Relaxed structures from a DFT study of Ir(acac)3 adsorbed on Ir(211) precovered with 5.5 O per nm²

They can include metastable forms and reference structures, such as a clean host or a free molecule. Learned potentials proposed many of the starting structures, and made any amorphous part.

A slab (C15H21Ir121O16), relaxed in rev-vdW-DF2 with the first 60 atoms held:
173
Lattice="13.643 0 0 -2.7286 13.3674 0 0 0 30" pbc="T T F"
Ir 6.822 0 6
Ir -0.273 1.337 6
Ir 6.276 2.674 6
Ir -0.819 4.01 6
Ir 5.73 5.347 6
Ir -1.364 6.684 6
Ir 5.184 8.02 6
Ir -1.91 9.357 6
Ir 4.639 10.694 6
Ir -2.456 12.031 6
Ir 2.183 0.446 6.788
Ir 8.732 1.782 6.788
Ir 1.637 3.119 6.788
Ir 8.186 4.456 6.788
Ir 1.091 5.792 6.788
Ir 7.64 7.129 6.788
Ir 0.546 8.466 6.788
Ir 7.094 9.803 6.788
Ir 0 11.139 6.788
Ir 6.549 12.476 6.788
Ir 11.187 0.891 7.575
Ir 4.093 2.228 7.575
Ir 10.642 3.565 7.575
Ir 3.547 4.901 7.575
Ir 10.096 6.238 7.575
Ir 3.002 7.575 7.575
Ir 9.55 8.912 7.575
Ir 2.456 10.248 7.575
Ir 9.004 11.585 7.575
Ir 1.91 12.922 7.575
Ir 0 0 8.363
Ir 6.549 1.337 8.363
Ir -0.546 2.674 8.363
Ir 6.003 4.01 8.363
Ir -1.091 5.347 8.363
Ir 5.457 6.684 8.363
Ir -1.637 8.02 8.363
Ir 4.912 9.357 8.363
Ir -2.183 10.694 8.363
Ir 4.366 12.031 8.363
Ir 9.004 0.446 9.151
Ir 1.91 1.782 9.151
Ir 8.459 3.119 9.151
Ir 1.364 4.456 9.151
Ir 7.913 5.792 9.151
Ir 0.819 7.129 9.151
Ir 7.367 8.466 9.151
Ir 0.273 9.803 9.151
Ir 6.822 11.139 9.151
Ir -0.273 12.476 9.151
Ir 4.366 0.891 9.938
Ir 10.914 2.228 9.938
Ir 3.82 3.565 9.938
Ir 10.369 4.901 9.938
Ir 3.274 6.238 9.938
Ir 9.823 7.575 9.938
Ir 2.729 8.912 9.938
Ir 9.277 10.248 9.938
Ir 2.183 11.585 9.938
Ir 8.732 12.922 9.938
Ir 6.803 0.001 10.715
Ir 13.341 1.326 10.716
Ir 6.263 2.661 10.717
Ir 12.802 4.009 10.702
Ir 5.709 5.346 10.699
Ir 12.248 6.675 10.704
Ir 5.156 8.024 10.736
Ir 11.708 9.358 10.7
Ir 4.615 10.678 10.722
Ir 11.157 12.033 10.719
Ir 2.162 0.436 11.432
Ir 8.724 1.777 11.443
Ir 7.096 9.806 11.432
Ir 1.601 3.11 11.485
Ir 8.162 4.44 11.479
Ir 1.061 5.804 11.497
Ir 7.621 7.13 11.479
Ir 0.507 8.464 11.462
Ir -0.026 11.138 11.51
Ir 6.528 12.471 11.487
Ir 4.096 2.229 12.244
Ir 11.183 0.886 12.303
Ir 10.625 3.57 12.294
Ir 3.565 4.912 12.289
Ir 10.102 6.234 12.295
Ir 3.018 7.576 12.334
Ir 9.531 8.903 12.294
Ir 2.466 10.257 12.287
Ir 8.998 11.589 12.301
Ir 1.918 12.916 12.319
Ir 13.073 2.704 13.08
Ir 6.001 4.042 13.107
Ir -1.079 5.356 13.095
Ir 5.479 6.654 13.125
Ir 11.974 8.006 13.067
Ir 11.451 10.659 13.081
Ir 4.36 12.021 13.088
Ir 6.519 1.329 13.192
Ir 4.881 9.335 13.22
Ir 10.867 13.361 13.154
Ir 8.995 0.413 13.802
Ir 1.84 1.786 13.809
Ir 8.441 3.137 13.81
Ir 1.38 4.441 13.776
Ir 7.918 5.787 13.77
Ir 0.79 7.127 13.83
Ir 7.354 8.439 13.805
Ir 0.195 9.807 13.829
Ir 6.797 11.145 13.792
Ir -0.295 12.475 13.812
Ir 4.297 0.891 14.591
Ir 3.779 3.539 14.559
Ir 3.24 6.174 14.604
Ir 2.666 8.896 14.575
Ir 2.127 11.608 14.616
Ir 10.983 2.262 14.665
Ir 10.391 4.873 14.659
Ir 9.829 7.606 14.659
Ir 9.359 10.242 14.662
Ir 8.666 12.907 14.676
O 1.083 0.215 14.894
O 7.689 1.563 14.901
O 6.065 9.57 14.919
O 0.688 8.539 15.322
O 4.263 2.274 15.941
O 11.451 0.946 16.006
O 10.956 3.638 16.036
O 10.441 6.308 15.957
O 9.857 8.965 16.036
O 9.277 11.642 16.005
H 5.267 11.447 16.104
O 3.307 9.672 16.443
C 3.17 11.075 16.418
H 1.131 4.207 16.5
H 6.383 6.615 16.506
H 4.303 12.906 16.467
H -0.116 5.487 16.737
H -1.146 10.886 16.686
C 4.436 11.84 16.699
H 3.468 4.736 16.839
H 5.78 4.957 16.757
C 3.284 5.818 16.817
C 1.875 11.609 16.777
H 1.843 12.68 17.021
C 0.843 5.087 17.094
C 1.897 6.155 17.096
C 5.802 5.967 17.185
H -0.61 12.489 17.212
C 4.43 6.542 17.351
O 1.495 7.309 17.428
C 0.815 10.888 17.482
C -0.578 11.422 17.469
H 4.694 11.725 17.762
O 4.37 7.629 18.009
H 0.7 4.764 18.141
H 6.321 5.966 18.155
Ir 2.701 8.736 18.169
O 1.012 9.849 18.18
H -1.078 11.225 18.425
O 3.806 10.133 19.097
O 2.163 7.798 19.861
C 3.965 10.159 20.375
H 5.854 11.161 20.383
H 4.457 12.238 20.52
C 4.862 11.269 20.847
C 2.551 8.186 21.026
C 3.39 9.275 21.299
H 4.972 11.273 21.937
H 2.336 6.297 22.007
H 0.918 7.348 22.121
C 2.017 7.34 22.148
H 3.625 9.453 22.347
H 2.359 7.693 23.127

A slab (C15H21Ir121O16), relaxed in rev-vdW-DF2 with the first 60 atoms held:
173
Lattice="13.643 0 0 -2.7286 13.3674 0 0 0 30" pbc="T T F"
Ir 6.822 0 6
Ir -0.273 1.337 6
Ir 6.276 2.674 6
Ir -0.819 4.01 6
Ir 5.73 5.347 6
Ir -1.364 6.684 6
Ir 5.184 8.02 6
Ir -1.91 9.357 6
Ir 4.639 10.694 6
Ir -2.456 12.031 6
Ir 2.183 0.446 6.788
Ir 8.732 1.782 6.788
Ir 1.637 3.119 6.788
Ir 8.186 4.456 6.788
Ir 1.091 5.792 6.788
Ir 7.64 7.129 6.788
Ir 0.546 8.466 6.788
Ir 7.094 9.803 6.788
Ir 0 11.139 6.788
Ir 6.549 12.476 6.788
Ir 11.187 0.891 7.575
Ir 4.093 2.228 7.575
Ir 10.642 3.565 7.575
Ir 3.547 4.901 7.575
Ir 10.096 6.238 7.575
Ir 3.002 7.575 7.575
Ir 9.55 8.912 7.575
Ir 2.456 10.248 7.575
Ir 9.004 11.585 7.575
Ir 1.91 12.922 7.575
Ir 0 0 8.363
Ir 6.549 1.337 8.363
Ir -0.546 2.674 8.363
Ir 6.003 4.01 8.363
Ir -1.091 5.347 8.363
Ir 5.457 6.684 8.363
Ir -1.637 8.02 8.363
Ir 4.912 9.357 8.363
Ir -2.183 10.694 8.363
Ir 4.366 12.031 8.363
Ir 9.004 0.446 9.151
Ir 1.91 1.782 9.151
Ir 8.459 3.119 9.151
Ir 1.364 4.456 9.151
Ir 7.913 5.792 9.151
Ir 0.819 7.129 9.151
Ir 7.367 8.466 9.151
Ir 0.273 9.803 9.151
Ir 6.822 11.139 9.151
Ir -0.273 12.476 9.151
Ir 4.366 0.891 9.938
Ir 10.914 2.228 9.938
Ir 3.82 3.565 9.938
Ir 10.369 4.901 9.938
Ir 3.274 6.238 9.938
Ir 9.823 7.575 9.938
Ir 2.729 8.912 9.938
Ir 9.277 10.248 9.938
Ir 2.183 11.585 9.938
Ir 8.732 12.922 9.938
Ir 13.345 1.329 10.713
Ir 6.246 2.667 10.702
Ir 12.793 4.005 10.706
Ir 5.698 5.338 10.705
Ir 12.25 6.677 10.707
Ir 5.155 8.017 10.704
Ir 11.703 9.353 10.708
Ir 4.608 10.695 10.721
Ir 11.159 12.027 10.701
Ir 4.063 13.352 10.72
Ir 6.535 12.478 11.443
Ir 2.16 0.438 11.467
Ir 8.698 1.769 11.48
Ir 1.606 3.113 11.464
Ir 8.153 4.447 11.461
Ir 1.062 5.787 11.469
Ir 7.606 7.123 11.468
Ir 0.514 8.46 11.466
Ir 7.059 9.804 11.493
Ir -0.032 11.132 11.459
Ir 11.188 0.906 12.305
Ir 4.096 2.228 12.293
Ir 10.643 3.569 12.291
Ir 3.547 4.899 12.294
Ir 10.096 6.236 12.292
Ir 3.001 7.571 12.293
Ir 9.562 8.899 12.276
Ir 2.46 10.252 12.302
Ir 9.02 11.587 12.288
Ir 1.919 12.919 12.301
Ir 6.54 1.37 13.095
Ir -0.535 2.673 13.104
Ir 6.005 4.016 13.11
Ir -1.084 5.347 13.114
Ir 5.465 6.673 13.105
Ir -1.633 8.022 13.104
Ir 4.903 9.325 13.083
Ir -2.169 10.702 13.101
Ir -2.712 13.362 13.103
Ir 4.336 12.018 13.166
Ir 8.986 0.464 13.798
Ir 1.891 1.785 13.771
Ir 8.435 3.117 13.765
Ir 1.348 4.448 13.774
Ir 7.89 5.783 13.766
Ir 0.797 7.124 13.772
Ir 7.339 8.437 13.779
Ir 0.248 9.791 13.769
Ir -0.296 12.471 13.766
Ir 6.879 11.126 13.854
Ir 10.884 2.314 14.637
Ir 9.836 7.538 14.642
Ir 9.217 10.27 14.575
Ir 8.787 12.841 14.62
Ir 4.333 0.892 14.655
Ir 3.812 3.56 14.656
Ir 10.355 4.919 14.684
Ir 3.253 6.237 14.651
Ir 2.7 8.896 14.658
Ir 2.096 11.566 14.665
O 5.489 12.228 14.863
O 11.591 0.897 15.835
H 6.345 8.292 15.863
O 9.931 9.112 15.873
O 4.35 2.28 16.004
O 10.878 3.622 16.045
O 3.817 4.961 15.99
O 10.3 6.308 16.048
O 3.232 7.62 16.012
O 2.656 10.285 16.005
O 2.077 12.96 16.013
H -1.927 11.669 16.094
H 8.233 1.489 16.298
H -2.2 13.258 16.833
H 7.15 0.237 16.936
C 6.374 7.979 16.937
H 5.497 7.346 17.112
H 7.303 7.407 17.076
C -1.952 12.211 17.058
C 7.855 1.026 17.23
H -0.955 12.147 17.512
O 7.446 9.938 17.631
O 9.423 11.94 17.625
O 6.634 12.631 17.653
H 7.332 1.808 17.796
C 6.398 9.206 17.79
C 10.635 11.608 17.935
C 8.999 0.451 18.008
H 4.479 8.8 18.601
C 5.34 9.463 18.677
Ir 7.846 11.517 18.793
C 9.598 1.219 19.019
C 11.002 10.739 18.969
H 9.227 2.238 19.124
H -1.578 10.519 19.056
C 5.299 10.442 19.677
C 10.633 0.84 19.884
C 10.152 10.094 19.878
O 8.883 10.281 19.987
O 6.252 11.265 19.971
O 8.415 13.028 19.977
H 3.578 11.538 20.289
H 12.256 2.101 20.446
H 10.491 8.064 20.427
H 3.372 9.767 20.391
C 4.079 10.59 20.541
C 11.249 1.848 20.812
C 10.706 9.069 20.826
H 10.657 2.768 20.866
H -1.852 9.166 20.942
H 4.373 10.645 21.598
H 11.362 1.413 21.814
H 10.212 9.153 21.802

A slab (C15H21Ir121O16), relaxed in rev-vdW-DF2 with the first 60 atoms held:
173
Lattice="13.643 0 0 -2.7286 13.3674 0 0 0 30" pbc="T T F"
Ir 6.822 0 6
Ir -0.273 1.337 6
Ir 6.276 2.674 6
Ir -0.819 4.01 6
Ir 5.73 5.347 6
Ir -1.364 6.684 6
Ir 5.184 8.02 6
Ir -1.91 9.357 6
Ir 4.639 10.694 6
Ir -2.456 12.031 6
Ir 2.183 0.446 6.788
Ir 8.732 1.782 6.788
Ir 1.637 3.119 6.788
Ir 8.186 4.456 6.788
Ir 1.091 5.792 6.788
Ir 7.64 7.129 6.788
Ir 0.546 8.466 6.788
Ir 7.094 9.803 6.788
Ir 0 11.139 6.788
Ir 6.549 12.476 6.788
Ir 11.187 0.891 7.575
Ir 4.093 2.228 7.575
Ir 10.642 3.565 7.575
Ir 3.547 4.901 7.575
Ir 10.096 6.238 7.575
Ir 3.002 7.575 7.575
Ir 9.55 8.912 7.575
Ir 2.456 10.248 7.575
Ir 9.004 11.585 7.575
Ir 1.91 12.922 7.575
Ir 0 0 8.363
Ir 6.549 1.337 8.363
Ir -0.546 2.674 8.363
Ir 6.003 4.01 8.363
Ir -1.091 5.347 8.363
Ir 5.457 6.684 8.363
Ir -1.637 8.02 8.363
Ir 4.912 9.357 8.363
Ir -2.183 10.694 8.363
Ir 4.366 12.031 8.363
Ir 9.004 0.446 9.151
Ir 1.91 1.782 9.151
Ir 8.459 3.119 9.151
Ir 1.364 4.456 9.151
Ir 7.913 5.792 9.151
Ir 0.819 7.129 9.151
Ir 7.367 8.466 9.151
Ir 0.273 9.803 9.151
Ir 6.822 11.139 9.151
Ir -0.273 12.476 9.151
Ir 4.366 0.891 9.938
Ir 10.914 2.228 9.938
Ir 3.82 3.565 9.938
Ir 10.369 4.901 9.938
Ir 3.274 6.238 9.938
Ir 9.823 7.575 9.938
Ir 2.729 8.912 9.938
Ir 9.277 10.248 9.938
Ir 2.183 11.585 9.938
Ir 8.732 12.922 9.938
Ir 13.347 1.334 10.713
Ir 6.247 2.667 10.701
Ir 12.792 4.004 10.707
Ir 5.701 5.348 10.719
Ir 12.25 6.677 10.709
Ir 5.157 8.012 10.705
Ir 11.708 9.352 10.708
Ir 4.613 10.69 10.722
Ir 11.16 12.029 10.698
Ir 4.066 13.352 10.72
Ir 6.536 12.478 11.442
Ir 2.156 0.445 11.469
Ir 8.698 1.769 11.482
Ir 1.602 3.128 11.487
Ir 8.151 4.447 11.46
Ir 1.065 5.782 11.472
Ir 7.622 7.128 11.451
Ir 0.517 8.446 11.492
Ir 7.067 9.806 11.487
Ir -0.033 11.127 11.459
Ir 11.193 0.909 12.313
Ir 4.097 2.226 12.295
Ir 10.636 3.563 12.29
Ir 3.55 4.886 12.287
Ir 10.087 6.236 12.293
Ir 3.012 7.571 12.271
Ir 9.559 8.899 12.278
Ir 2.458 10.265 12.283
Ir 9.02 11.587 12.289
Ir 1.917 12.918 12.298
Ir 6.538 1.366 13.102
Ir -0.527 2.678 13.109
Ir 6.006 4.016 13.11
Ir 12.522 5.346 13.081
Ir 5.458 6.684 13.135
Ir 12.002 8.017 13.093
Ir 4.91 9.318 13.092
Ir -2.166 10.709 13.103
Ir -2.714 13.353 13.099
Ir 4.334 12.014 13.172
Ir 8.987 0.461 13.796
Ir 1.888 1.795 13.769
Ir 8.433 3.121 13.765
Ir 7.875 5.787 13.761
Ir 0.818 7.149 13.838
Ir 7.331 8.432 13.771
Ir 0.231 9.788 13.766
Ir -0.301 12.469 13.764
Ir 1.313 4.422 13.86
Ir 6.877 11.129 13.85
Ir 10.883 2.32 14.639
Ir 3.863 3.475 14.637
Ir 3.276 6.353 14.592
Ir 9.828 7.537 14.646
Ir 2.722 8.889 14.589
Ir 9.211 10.262 14.572
Ir 8.786 12.836 14.624
Ir 4.337 0.873 14.68
Ir 10.347 4.92 14.688
Ir 2.092 11.571 14.661
O 5.484 12.227 14.865
O 1.286 5.83 15.321
O 11.594 0.899 15.831
O 4.041 5.059 15.775
H 6.143 8.269 15.922
O 9.918 9.11 15.88
O 2.695 10.176 15.96
H -1.95 11.755 16.014
O 2.065 12.928 16.039
O 4.282 2.247 16.064
O 10.869 3.623 16.05
O 10.287 6.305 16.052
H 8.236 1.432 16.297
H -2.248 13.3 16.826
H 7.155 0.213 16.999
C 6.221 7.942 16.983
C -1.975 12.25 17.003
H 7.137 7.335 17.064
H 5.344 7.323 17.208
C 7.887 0.992 17.251
H -0.972 12.189 17.444
O 9.408 11.86 17.544
O 7.38 9.869 17.636
O 6.621 12.56 17.666
H 7.405 1.795 17.824
C 6.334 9.15 17.858
C 10.635 11.588 17.863
C 9.049 0.406 17.994
H 4.489 8.74 18.827
C 5.35 9.407 18.828
Ir 7.869 11.45 18.768
C 9.727 1.187 18.942
C 11.036 10.731 18.892
H 9.405 2.225 19.021
H -1.536 10.55 18.977
C 10.78 0.798 19.779
C 10.211 10.047 19.798
C 5.376 10.394 19.819
O 8.941 10.205 19.924
O 8.516 12.968 19.903
O 6.338 11.23 20.031
H 12.476 2.01 20.219
H 10.607 8.015 20.297
H 3.695 11.486 20.544
C 11.476 1.815 20.638
H 10.926 2.761 20.678
C 10.799 9.015 20.718
H 3.512 9.716 20.686
H -1.76 9.138 20.827
C 4.222 10.546 20.769
H 11.616 1.418 21.652
H 10.312 9.064 21.7
H 4.595 10.618 21.8

A slab (C15H21Ir121O16), relaxed in rev-vdW-DF2 with the first 60 atoms held:
173
Lattice="13.643 0 0 -2.7286 13.3674 0 0 0 30" pbc="T T F"
Ir 6.822 0 6
Ir -0.273 1.337 6
Ir 6.276 2.674 6
Ir -0.819 4.01 6
Ir 5.73 5.347 6
Ir -1.364 6.684 6
Ir 5.184 8.02 6
Ir -1.91 9.357 6
Ir 4.639 10.694 6
Ir -2.456 12.031 6
Ir 2.183 0.446 6.788
Ir 8.732 1.782 6.788
Ir 1.637 3.119 6.788
Ir 8.186 4.456 6.788
Ir 1.091 5.792 6.788
Ir 7.64 7.129 6.788
Ir 0.546 8.466 6.788
Ir 7.094 9.803 6.788
Ir 0 11.14 6.788
Ir 6.549 12.476 6.788
Ir 11.187 0.891 7.575
Ir 4.093 2.228 7.575
Ir 10.642 3.565 7.575
Ir 3.547 4.901 7.575
Ir 10.096 6.238 7.575
Ir 3.002 7.575 7.575
Ir 9.55 8.912 7.575
Ir 2.456 10.248 7.575
Ir 9.004 11.585 7.575
Ir 1.91 12.922 7.575
Ir 0 0 8.363
Ir 6.549 1.337 8.363
Ir -0.546 2.674 8.363
Ir 6.003 4.01 8.363
Ir -1.091 5.347 8.363
Ir 5.457 6.684 8.363
Ir -1.637 8.02 8.363
Ir 4.912 9.357 8.363
Ir -2.183 10.694 8.363
Ir 4.366 12.031 8.363
Ir 9.004 0.446 9.151
Ir 1.91 1.782 9.151
Ir 8.459 3.119 9.151
Ir 1.364 4.456 9.151
Ir 7.913 5.792 9.151
Ir 0.819 7.129 9.151
Ir 7.367 8.466 9.151
Ir 0.273 9.803 9.151
Ir 6.822 11.14 9.151
Ir -0.273 12.476 9.151
Ir 4.366 0.891 9.938
Ir 10.914 2.228 9.938
Ir 3.82 3.565 9.938
Ir 10.369 4.901 9.938
Ir 3.274 6.238 9.938
Ir 9.823 7.575 9.938
Ir 2.729 8.912 9.938
Ir 9.277 10.248 9.938
Ir 2.183 11.585 9.938
Ir 8.732 12.922 9.938
Ir 13.345 1.33 10.713
Ir 6.246 2.667 10.702
Ir 12.793 4.005 10.706
Ir 5.698 5.338 10.705
Ir 12.251 6.677 10.707
Ir 5.155 8.017 10.704
Ir 11.703 9.353 10.707
Ir 4.608 10.695 10.721
Ir 11.158 12.027 10.7
Ir 4.063 13.352 10.72
Ir 6.535 12.478 11.444
Ir 2.16 0.438 11.467
Ir 8.699 1.769 11.481
Ir 1.606 3.113 11.464
Ir 8.153 4.447 11.462
Ir 1.062 5.787 11.469
Ir 7.606 7.123 11.468
Ir 0.515 8.46 11.466
Ir 7.06 9.804 11.493
Ir -0.031 11.132 11.459
Ir 11.188 0.906 12.305
Ir 4.096 2.228 12.292
Ir 10.643 3.569 12.291
Ir 3.547 4.899 12.294
Ir 10.096 6.236 12.291
Ir 3.001 7.571 12.293
Ir 9.562 8.899 12.276
Ir 2.46 10.252 12.301
Ir 9.02 11.587 12.288
Ir 1.919 12.919 12.3
Ir 6.54 1.37 13.096
Ir -0.535 2.673 13.104
Ir 6.006 4.016 13.11
Ir -1.083 5.347 13.114
Ir 5.465 6.673 13.105
Ir -1.633 8.022 13.104
Ir 4.903 9.325 13.083
Ir -2.169 10.702 13.1
Ir -2.712 13.362 13.103
Ir 4.337 12.018 13.166
Ir 8.986 0.464 13.798
Ir 1.891 1.785 13.771
Ir 8.435 3.117 13.765
Ir 1.348 4.448 13.774
Ir 7.89 5.783 13.766
Ir 0.797 7.124 13.772
Ir 7.339 8.437 13.779
Ir 0.248 9.791 13.768
Ir -0.296 12.471 13.766
Ir 6.879 11.126 13.854
Ir 10.884 2.314 14.637
Ir 9.836 7.537 14.641
Ir 9.217 10.27 14.575
Ir 8.786 12.841 14.619
Ir 4.333 0.892 14.655
Ir 3.812 3.56 14.655
Ir 10.355 4.918 14.684
Ir 3.253 6.237 14.651
Ir 2.7 8.896 14.658
Ir 2.096 11.565 14.665
O 5.489 12.227 14.863
O 11.59 0.896 15.836
H 6.348 8.282 15.869
O 9.934 9.112 15.872
O 4.349 2.28 16.004
O 10.878 3.622 16.045
O 3.817 4.961 15.991
O 10.3 6.308 16.047
O 3.232 7.62 16.012
O 2.657 10.285 16.005
O 2.078 12.96 16.013
H -1.922 11.704 16.074
H 8.239 1.464 16.308
H -2.201 13.283 16.831
C 6.376 7.964 16.941
H 7.162 0.214 16.958
C -1.942 12.236 17.044
H 5.496 7.337 17.117
H 7.302 7.385 17.075
C 7.87 1.003 17.244
H -0.942 12.176 17.49
O 7.462 9.916 17.635
O 9.438 11.926 17.612
O 6.647 12.604 17.662
H 7.353 1.786 17.813
C 6.412 9.188 17.799
C 10.656 11.617 17.923
C 9.021 0.429 18.013
H 4.501 8.783 18.628
C 5.363 9.444 18.698
Ir 7.873 11.496 18.793
C 9.635 1.202 19.011
H -1.538 10.556 19.047
C 11.038 10.758 18.959
H 9.271 2.224 19.112
C 5.335 10.418 19.702
C 10.674 0.824 19.87
C 10.198 10.099 19.869
O 8.927 10.265 19.977
O 6.292 11.24 19.988
O 8.45 13.009 19.969
H 3.621 11.511 20.339
H 12.317 2.062 20.428
H 10.534 8.076 20.445
H 3.418 9.741 20.439
C 4.127 10.563 20.581
C 11.302 1.834 20.788
H 10.728 2.766 20.823
C 10.768 9.085 20.819
H -1.786 9.175 20.907
H 4.434 10.616 21.634
H 11.398 1.414 21.798
H 10.3 9.19 21.806

A slab (Ir120O10), relaxed in rev-vdW-DF2 with the first 60 atoms held:
130
Lattice="13.643 0 0 -2.7286 13.3674 0 0 0 30" pbc="T T F"
Ir 6.822 0 6
Ir -0.273 1.337 6
Ir 6.276 2.674 6
Ir -0.819 4.01 6
Ir 5.73 5.347 6
Ir -1.364 6.684 6
Ir 5.184 8.02 6
Ir -1.91 9.357 6
Ir 4.639 10.694 6
Ir -2.456 12.031 6
Ir 2.183 0.446 6.788
Ir 8.732 1.782 6.788
Ir 1.637 3.119 6.788
Ir 8.186 4.456 6.788
Ir 1.091 5.792 6.788
Ir 7.64 7.129 6.788
Ir 0.546 8.466 6.788
Ir 7.094 9.803 6.788
Ir 0 11.139 6.788
Ir 6.549 12.476 6.788
Ir 11.187 0.891 7.575
Ir 4.093 2.228 7.575
Ir 10.642 3.565 7.575
Ir 3.547 4.901 7.575
Ir 10.096 6.238 7.575
Ir 3.002 7.575 7.575
Ir 9.55 8.912 7.575
Ir 2.456 10.248 7.575
Ir 9.004 11.585 7.575
Ir 1.91 12.922 7.575
Ir 0 0 8.363
Ir 6.549 1.337 8.363
Ir -0.546 2.674 8.363
Ir 6.003 4.01 8.363
Ir -1.091 5.347 8.363
Ir 5.457 6.684 8.363
Ir -1.637 8.02 8.363
Ir 4.912 9.357 8.363
Ir -2.183 10.694 8.363
Ir 4.366 12.031 8.363
Ir 9.004 0.446 9.151
Ir 1.91 1.782 9.151
Ir 8.459 3.119 9.151
Ir 1.364 4.456 9.151
Ir 7.913 5.792 9.151
Ir 0.819 7.129 9.151
Ir 7.367 8.466 9.151
Ir 0.273 9.803 9.151
Ir 6.822 11.139 9.151
Ir -0.273 12.476 9.151
Ir 4.366 0.891 9.938
Ir 10.914 2.228 9.938
Ir 3.82 3.565 9.938
Ir 10.369 4.901 9.938
Ir 3.274 6.238 9.938
Ir 9.823 7.575 9.938
Ir 2.729 8.912 9.938
Ir 9.277 10.248 9.938
Ir 2.183 11.585 9.938
Ir 8.732 12.922 9.938
Ir 13.341 1.338 10.714
Ir 6.26 2.665 10.717
Ir 12.801 4.001 10.715
Ir 5.711 5.345 10.7
Ir 12.248 6.677 10.705
Ir 5.162 8.026 10.729
Ir 11.705 9.355 10.707
Ir 4.622 10.685 10.725
Ir 11.156 12.022 10.709
Ir 4.073 13.362 10.711
Ir 7.093 9.806 11.432
Ir 2.139 0.438 11.475
Ir 8.721 1.779 11.458
Ir 1.618 3.104 11.473
Ir 8.165 4.437 11.481
Ir 1.049 5.789 11.492
Ir 7.619 7.128 11.479
Ir 0.5 8.461 11.476
Ir -0.038 11.131 11.509
Ir 6.529 12.478 11.492
Ir 4.1 2.228 12.243
Ir 11.18 0.896 12.286
Ir 10.638 3.56 12.289
Ir 3.571 4.881 12.281
Ir 10.101 6.23 12.294
Ir 3.016 7.577 12.261
Ir 9.531 8.911 12.295
Ir 2.475 10.257 12.26
Ir 8.985 11.584 12.301
Ir 1.907 12.932 12.268
Ir 6.512 1.331 13.108
Ir -0.538 2.677 13.128
Ir 6.026 4.015 13.113
Ir 12.54 5.364 13.089
Ir 5.466 6.663 13.122
Ir 11.964 8.01 13.069
Ir 11.453 10.689 13.092
Ir 4.365 12.066 13.128
Ir 10.877 13.358 13.071
Ir 4.869 9.338 13.223
Ir 8.963 0.4 13.847
Ir 1.822 1.781 13.846
Ir 8.392 3.138 13.844
Ir 1.379 4.441 13.778
Ir 7.917 5.777 13.764
Ir 7.353 8.447 13.801
Ir 6.791 11.17 13.812
Ir 0.784 7.095 13.851
Ir 0.217 9.839 13.863
Ir -0.307 12.441 13.853
Ir 3.227 6.183 14.503
Ir 2.623 8.892 14.503
Ir 2.164 11.598 14.511
Ir 4.392 0.803 14.596
Ir 3.786 3.661 14.617
Ir 11.075 2.267 14.668
Ir 10.405 4.91 14.664
Ir 9.816 7.583 14.662
Ir 9.351 10.265 14.662
Ir 8.776 12.905 14.668
O 6.068 9.6 14.909
O 2.374 0.495 15.306
O 8.918 1.823 15.25
O 0.77 8.516 15.339
O 4.51 2.371 15.758
O 11.681 0.939 15.954
O 11.098 3.711 15.975
O 10.371 6.317 15.998
O 9.829 8.96 16.008
O 9.306 11.632 16.024
